When the recoil ejection of CuCl from the surface of initially clean Cu(110) with 8.4 Cl atoms added per nm² (kick along the outward normal to the group CuCl as a whole with ligands that it shared with its neighbours, which has 7 Cu-Cu, 1 Cu-Cl and 2 Cl-Cu bonds to the surface and whose Cu lies 1.82 Å below the highest atom, 0.72 nm² cell at 0 K) is calculated with r2SCAN molecular dynamics (remark: this method missed its lab check on differences between elements' cohesive energies; it probably has to squeeze past another atom; the threshold for a recoil of one of its atoms alone could be quite different), the threshold recoil energy is 5.45 eV and the ratio of the threshold recoil energy to the frozen-atom removal energy is 1.36. When the recoil ejection of W from the surface of initially clean W(110) with 4.7 O atoms added per nm² (kick along the outward normal to the W atom, which has 10 W-W and 2 W-O bonds to the surface and lies 1.15 Å below the highest atom, 0.85 nm² cell at 0 K) is calculated with r2SCAN molecular dynamics (remark: this method missed its lab check on differences between elements' cohesive energies; the free atom's calculated spin isn't the real one's; it probably has to squeeze past another atom), the threshold recoil energy is 12.2 eV and the ratio of the threshold recoil energy to the frozen-atom removal energy is 1.12. We ran r2SCAN molecular dynamics on the recoil ejection of SiF from the surface of (101) face of low-cristobalite SiO<sub>2</sub> carrying 4.9 F atoms per nm² (kick 50° from the outward normal at a random open azimuth to the group SiF as a whole, which has 3 Si-O bonds to the surface and whose Si lies 1.45 Å below the highest atom, 1.63 nm² cell at 0 K) (remark: not checked against measurements; a weaker kick sends it skimming sideways, and might free it in the end; the threshold for a recoil of one of its atoms alone could be quite different) and found that its threshold recoil energy is 29.1 eV and its ratio of the threshold recoil energy to the frozen-atom removal energy is 1.80. When the recoil ejection of SiH from the surface of H-modified Si(100) (1.7 H atoms/nm² added to the clean p(2×2) buckled-dimer surface) (kick along the outward normal to the group SiH as a whole, which has 3 Si-Si bonds to the surface and whose Si lies 1.38 Å below the highest atom, 1.18 nm² cell at 0 K) is calculated with r2SCAN molecular dynamics (remark: this method missed its lab check on differences between elements' cohesive energies; a weaker kick sends it skimming sideways, and might free it in the end), the threshold recoil energy is 9.10 eV and the ratio of the threshold recoil energy to the frozen-atom removal energy is 1.32.